At the HSE06 level, CaFe3O5 (#63) shows a calculated bandgap energy of 0.5 eV.
At the r2SCAN level, a (111)-oriented surface of CSi2V4 (#55) shows a work function Φ of 3.9 eV.
According to r2SCAN, Nb2ReB2 (P4/mbm) has a shear modulus μ of 205 GPa and a modulus of elasticity of 501 GPa.
According to r2SCAN, CoSe8Ti4 (#12) (wavelength: 633, thickness: 10) has a volume-normalized absorption cross-section of a small spherical particle in water, averaged over λ = 400–700 nm of 13.3 μm² per μm³, a volume-normalized absorption cross-section of a small spherical particle in water, averaged over λ = 700–1350 nm of 6.2 μm² per μm³ and an imaginary part of the interband dielectric function averaged over 800–2500 nm of 15.1.
According to r2SCAN, NaTl-type AlLi has an E_form of -0.2 eV per atom. Experiment gives it a formation enthalpy of -48.1 kJ/mol (298 K).
At the r²SCAN, from the optical spectrum level, LaSnZn (#194) shows a conduction-electron plasma energy of 1.55 eV.
At the HSE06 level, orthorhombic Lu2Mo3O12 shows a calculated min. direct gap of 5.66 eV, a calculated band gap including spin-orbit coupling of 5.60 eV, a theoretical density of 4.00 g/cc and an energy relative to the most stable decomposition products of -57 meV/atom.
At the HSE06 level, CdHg2Te3 (#44) shows a calculated min. direct gap of 0.47 eV.